First-principles data

TiVS2 in P-3m1
functional: r²SCAN
calculated bandgap: 0.00 eV